Simulation summary

CdI2-type magnesium iodide, +2.4% biaxial strain in the (0001) plane by CHGNet 0.3.0+D3(BJ) (machine-learned potential) => strain-induced change in total energy 3.482 meV per atom, mean in-plane stress (negative in compression) 0.698 GPa